{"compound": "GeAs₂", "space_group": "Pbam", "method": "r2SCAN+D4", "exfoliation energy [meV/Å²]": 18.9, "depth of a free layer's highest filled level below the vacuum's [eV]": 5.404, "net moment of a free layer [μB per nm²]": 0, "calculated excess of a free layer's least direct gap over its band gap [eV]": 0.01, "calculated excess of a free layer's band gap over the crystal's [eV]": 0.54}
{"compound": "1T-CrSe₂", "method": "r2SCAN+rVV10", "exfoliation energy [meV/Å²]": 29.6, "exfoliation energy without the dispersion term [meV/Å²]": 11.9}
{"compound": "ordered GaSe₀.₅S₀.₅", "space_group": "Pnma", "method": "r2SCAN+D4", "exfoliation energy [meV/Å²]": 14.5}
{"compound": "ordered In₀.₅Ga₀.₅Se₀.₅S₀.₅", "space_group": "P-3m1", "method": "vdW-DF3-opt2", "exfoliation energy [meV/Å²]": 17.2, "depth of a free layer's highest filled level below the vacuum's [eV]": 6.342, "net moment of a free layer [μB per nm²]": 0, "calculated excess of a free layer's least direct gap over its band gap [eV]": 0.11, "calculated excess of a free layer's band gap over the crystal's [eV]": 1.16}
{"compound": "EuBr3", "space_group": "Cmcm", "method": "r2SCAN+rVV10", "exfoliation energy [meV/Å²]": 14.8, "exfoliation energy without the dispersion term [meV/Å²]": 2.97}
{"compound": "HoB", "space_group": "R-3m", "method": "r2SCAN+D4", "exfoliation energy [meV/Å²]": 123.15}
{"compound": "CrSiSe₃", "space_group": "R-3", "method": "r2SCAN+rVV10", "exfoliation energy [meV/Å²]": 18.4}
{"compound": "Te₄O₉", "space_group": "R-3", "method": "r2SCAN+rVV10", "exfoliation energy [meV/Å²]": 31.67}
{"compound": "GdCl₃", "space_group": "C2/m", "method": "r2SCAN+rVV10", "exfoliation energy [meV/Å²]": 9.3, "exfoliation energy without the dispersion term [meV/Å²]": 1.67}
{"compound": "InGeSe", "space_group": "R-3m", "method": "r2SCAN+rVV10", "exfoliation energy [meV/Å²]": 16.0, "exfoliation energy without the dispersion term [meV/Å²]": 3.21}
{"compound": "ordered GeSe₀.₇₅S₀.₂₅", "space_group": "P-1", "method": "r2SCAN+D4", "exfoliation energy [meV/Å²]": 26.6, "exfoliation energy without the dispersion term [meV/Å²]": 13.01}
{"compound": "ZrTe₅", "space_group": "Cmcm", "method": "r2SCAN+rVV10", "exfoliation energy [meV/Å²]": 16.7, "exfoliation energy without the dispersion term [meV/Å²]": 3.64}
{"compound": "W₅Se₂", "space_group": "I4/mmm", "method": "r2SCAN+rVV10", "exfoliation energy [meV/Å²]": 37.5, "exfoliation energy without the dispersion term [meV/Å²]": 11.63}
{"compound": "Nb₂TaFeSe₁₀", "space_group": "Pm", "method": "r2SCAN+rVV10", "exfoliation energy [meV/Å²]": 22.87}
{"compound": "Al₂Si₄O₁₂", "space_group": "P-1", "method": "r2SCAN+rVV10", "exfoliation energy [meV/Å²]": 15.7, "exfoliation energy without the dispersion term [meV/Å²]": 3.79}
{"compound": "1T-ZrTe2", "space_group": "P-3m1", "method": "r2SCAN+D4", "exfoliation energy [meV/Å²]": 16.1, "exfoliation energy without the dispersion term [meV/Å²]": 6.02}